{"compound": "La3Rh2PtSn3", "space_group": "P31m", "system": "neutral Sn vacancy, 27-atom cell", "method": "DFT (r2SCAN)", "mean radial shift ⟨Δr⟩ of the defect's first neighbours (negative if inward) [Å]": 0.235, "maximum atomic displacement in the host lattice [Å]": 0.327}
{"compound": "NaCl-type AmP", "system": "neutral antisite P on the Am sublattice (P_Am), supercell of 32 atoms", "method": "DFT-PBEsol", "mean radial shift ⟨Δr⟩ of the defect's first neighbours (negative if inward) [Å]": -0.068, "maximum atomic displacement in the host lattice [Å]": 0.068}
{"compound": "Hf4MnFe3", "space_group": "P4/mmm", "system": "neutral Hf vacancy (next to 4 Fe and 4 Mn), 32-atom cell", "method": "DFT-PBEsol", "mean radial shift ⟨Δr⟩ of the defect's first neighbours (negative if inward) [Å]": 0.018, "maximum atomic displacement in the host lattice [Å]": 0.201}
{"compound": "monoclinic Al2Ga6As3Sb5", "space_group": "Pm", "system": "neutral As vacancy defect (Vac_As) (site 3 of 3), supercell of 32 atoms", "method": "DFT-PBEsol", "mean radial shift ⟨Δr⟩ of the defect's first neighbours (negative if inward) [Å]": -0.419, "maximum atomic displacement in the host lattice [Å]": 0.807}
{"compound": "monoclinic Sn2Cd2Rb3Cs", "space_group": "Pm", "system": "neutral Rb vacancy defect (Vac_Rb) (site 1 of 3), supercell of 32 atoms", "method": "DFT (r2SCAN)", "mean radial shift ⟨Δr⟩ of the defect's first neighbours (negative if inward) [Å]": -0.058, "maximum atomic displacement in the host lattice [Å]": 0.590}
{"compound": "monoclinic Bi3SbSTe5", "space_group": "Cm", "system": "neutral antisite Bi on the Te sublattice (Bi_Te) (site 2 of 5), supercell of 30 atoms", "method": "rVV10", "mean radial shift ⟨Δr⟩ of the defect's first neighbours (negative if inward) [Å]": -0.024, "maximum atomic displacement in the host lattice [Å]": 0.093}
{"compound": "monoclinic Al5P4As", "space_group": "Cm", "system": "neutral P vacancy defect (Vac_P) (site 3 of 4), supercell of 50 atoms", "method": "hybrid DFT (HSE06)", "mean radial shift ⟨Δr⟩ of the defect's first neighbours (negative if inward) [Å]": -0.166, "maximum atomic displacement in the host lattice [Å]": 0.468}
{"compound": "Ag10In3SnSb2", "space_group": "Pm", "system": "neutral In-on-Ag antisite (site 3 of 10), 32-atom cell", "method": "DFT (r2SCAN)", "mean radial shift ⟨Δr⟩ of the defect's first neighbours (negative if inward) [Å]": 0.049, "maximum atomic displacement in the host lattice [Å]": 0.142}